Q: What does DFT-PBEsol give for chalcopyrite ZnSiP2 in I-42d (-0.8% biaxial strain in the (001) plane)?
A: The calculated smallest direct gap is 1.262 eV.
In experiments on unstrained ZnSiP2 (chalcopyrite, I-42d), the smallest direct gap is 2.98 eV (A transition, pseudodirect material).

Task: estimate the DFT-PBEsol result for LiN3 in R-3m.
Answer: electron effective mass 1.62 m_e

Task: estimate the SevenNet-l3i5 (machine-learned potential) result for tetragonal MnCu5Al in P4/mmm (remark: not the ground state).
Answer: volume 13.4 Å³/atom

Q: What does DFT-HSE06 give for orthorhombic Cd3SiO in Imma (remark: doubtful: it includes the strain energy of another functional's geometry)?
A: The formation energy is -0.07 eV/atom.